{"formula": "SrMgCu2Si2", "sg": "P-3m1", "xc": "DFT (r2SCAN)", "near-Fermi-level density of states (DOS, window half-width ≈ 0.2 eV) [states/eV per atom]": 0.392, "direction-averaged Drude plasma frequency [eV]": 4.781, "intraband plasma energy for polarisation parallel to the basal plane [eV]": 5.076, "Drude plasma energy ħω_p along the c axis [eV]": 4.127, "mean ρ_0 × λ over crystal directions [10⁻¹⁶ Ω m²]": 14.45, "in-plane ρλ product [10⁻¹⁶ Ω m²]": 13.24}
{"formula": "Ti2PtS3Se3", "sg": "No. 156", "xc": "rVV10", "near-Fermi-level density of states (DOS, window half-width ≈ 0.2 eV) [states/eV per atom]": 0.215, "G_VRH [GPa]": 23.40, "E_VRH [GPa]": 58.98, "C11 [GPa]": 123.8, "C12 [GPa]": 35.00, "C13 [GPa]": 20.19}
{"formula": "ZrTa3B4", "sg": "No. 25", "xc": "LAK", "near-Fermi-level density of states (DOS, window half-width ≈ 0.2 eV) [states/eV per atom]": 0.209}
{"formula": "YCu2Zn3", "sg": "No. 191", "xc": "DFT (r2SCAN)", "near-Fermi-level density of states (DOS, window half-width ≈ 0.2 eV) [states/eV per atom]": 0.444, "direction-averaged Drude plasma frequency [eV]": 5.709, "intraband plasma energy for polarisation parallel to the basal plane [eV]": 5.336, "Drude plasma energy ħω_p along the c axis [eV]": 6.390, "mean ρ_0 × λ over crystal directions [10⁻¹⁶ Ω m²]": 10.66, "in-plane ρλ product [10⁻¹⁶ Ω m²]": 11.70}
{"formula": "Nb3W2Al", "sg": "No. 123", "xc": "HISS", "near-Fermi-level density of states (DOS, window half-width ≈ 0.2 eV) [states/eV per atom]": 0.341}
{"formula": "Ti2NbAl5", "sg": "No. 139", "xc": "DFT-PBEsol", "near-Fermi-level density of states (DOS, window half-width ≈ 0.2 eV) [states/eV per atom]": 0.622, "G_VRH [GPa]": 80.17, "E_VRH [GPa]": 198.4, "C11 [GPa]": 193.2, "C12 [GPa]": 100.5, "C13 [GPa]": 85.22}
{"formula": "LaGaSi", "sg": "No. 109", "xc": "DFT (r2SCAN)", "near-Fermi-level density of states (DOS, window half-width ≈ 0.2 eV) [states/eV per atom]": 0.291}
{"formula": "ordered LaPtSb0.5P0.5", "sg": "No. 156", "xc": "DFT (r2SCAN)", "near-Fermi-level density of states (DOS, window half-width ≈ 0.2 eV) [states/eV per atom]": 0.363, "direction-averaged Drude plasma frequency [eV]": 2.436, "intraband plasma energy for polarisation parallel to the basal plane [eV]": 2.858, "Drude plasma energy ħω_p along the c axis [eV]": 1.209, "mean ρ_0 × λ over crystal directions [10⁻¹⁶ Ω m²]": 34.76, "in-plane ρλ product [10⁻¹⁶ Ω m²]": 26.43}
{"formula": "V3W2Al", "sg": "No. 123", "xc": "DFT-PBEsol", "near-Fermi-level density of states (DOS, window half-width ≈ 0.2 eV) [states/eV per atom]": 0.751, "G_VRH [GPa]": 87.25, "E_VRH [GPa]": 230.0, "C11 [GPa]": 358.3, "C12 [GPa]": 158.3, "C13 [GPa]": 136.9}
{"formula": "zirconium ditelluride (ZrTe2)", "sg": "No. 166", "case": "+1.2% uniaxial strain along [11-20]", "xc": "rVV10", "near-Fermi-level density of states (DOS, window half-width ≈ 0.2 eV) [states/eV per atom]": 0.292, "average Fermi velocity [10⁵ m/s]": 4.435, "elastic strain energy [meV/atom]": 0.735, "stress along the uniaxial loading direction (positive for tension) [GPa]": 0.660}
{"formula": "La3Ga2", "sg": "I4/mmm", "case": "+3% biaxial strain in the (001) plane", "xc": "DFT-PBEsol", "near-Fermi-level density of states (DOS, window half-width ≈ 0.2 eV) [states/eV per atom]": 1.172, "average in-plane stress (tensile positive) [GPa]": 0.858}
{"formula": "PtRuCuAl3", "sg": "No. 25", "xc": "vdW-DF-cx", "near-Fermi-level density of states (DOS, window half-width ≈ 0.2 eV) [states/eV per atom]": 0.585}